We ran hybrid DFT (HSE06) on Pt₂Si (I4/mmm) and found that its density of states within about 0.2 eV of the Fermi energy is 0.206 states/eV per atom and its average vF is 12.59 10⁵ m/s. We ran DFT (PBEsol) on VWP2 (Pmc21) and found that its density of states within about 0.2 eV of the Fermi energy is 0.579 states/eV per atom, its Voigt–Reuss–Hill shear modulus is 132.8 GPa, its Hill-averaged Young's modulus is 327.6 GPa, its Poisson's ratio from the Hill-averaged bulk and shear moduli is 0.233, its longitudinal wave speed cL in a polycrystal is 6.490 km s⁻¹ and its transverse wave speed cT in a polycrystalline solid is 3.827 km s⁻¹. We ran r2SCAN+SOC on InCu2Sn4 (R-3m) (+2% biaxial strain in the (11-20) plane) and found that its density of states within about 0.2 eV of the Fermi energy is 0.381 states/eV per atom, its E_strained − E_unstrained is 4.439 meV/atom and its direction-averaged in-plane stress σip (positive for tension) is 1.536 GPa. We ran r2SCAN+rVV10 on LaNiCuGa (R3m) (-1.5% uniaxial strain along [1-100]) and found that its density of states within about 0.2 eV of the Fermi energy is 0.668 states/eV per atom, its average vF is 4.128 10⁵ m/s, its E_strained − E_unstrained is 1.573 meV/atom and its σ (uniaxial, tension positive) is -1.853 GPa. We ran DFT (r2SCAN) on Ta₂W₄Mo (R3̄m) and found that its density of states within about 0.2 eV of the Fermi energy is 0.368 states/eV per atom. When Pd₅InP (P4/mmm) (on the lattice of Ni5InP) is calculated with DFT (LDA), the density of states within about 0.2 eV of the Fermi energy is 0.103 states/eV per atom. We ran rev-vdW-DF2 on Nb₃W₂Mo₄ (P3̄m1) (remark: doubtful) and found that its density of states within about 0.2 eV of the Fermi energy is 0.559 states/eV per atom. We ran DFT (r2SCAN) on Zr₂GaC (R3̄m) and found that its density of states within about 0.2 eV of the Fermi energy is 0.306 states/eV per atom, its average vF is 5.757 10⁵ m/s, its ħω_p (directional average) is 4.214 eV, its ħω_p,ab is 4.780 eV, its Drude plasma frequency for light polarized along c is 2.752 eV and its mean ρ0 × λ over crystal directions is 17.36 10⁻¹⁶ Ω m². When TiWVC3 (P3m1) (+1% biaxial strain in the (10-10) plane, other dimensions held) is calculated with PBEsol+SOC, the density of states within about 0.2 eV of the Fermi energy is 0.499 states/eV per atom. We ran DFT (PBEsol) on TaW (P21/m) and found that its density of states within about 0.2 eV of the Fermi energy is 0.754 states/eV per atom, its average vF is 5.547 10⁵ m/s, its ħω_p (directional average) is 7.580 eV and its mean ρ0 × λ over crystal directions is 6.658 10⁻¹⁶ Ω m². We ran DFT (r2SCAN) on Ta₂PtAl₃ (R3̄m) and found that its density of states within about 0.2 eV of the Fermi energy is 0.401 states/eV per atom, its ħω_p (directional average) is 3.997 eV, its ħω_p,ab is 3.883 eV, its Drude plasma frequency for light polarized along c is 4.216 eV, its mean ρ0 × λ over crystal directions is 16.13 10⁻¹⁶ Ω m² and its basal-plane ρλ is 16.70 10⁻¹⁶ Ω m². When Ir₅Pt (Cmmm) (+2% biaxial strain in the (001) plane) is calculated with DFT (r2SCAN), the density of states within about 0.2 eV of the Fermi energy is 0.998 states/eV per atom, the E_strained − E_unstrained is 20.52 meV/atom and the direction-averaged in-plane stress σip (positive for tension) is 10.99 GPa.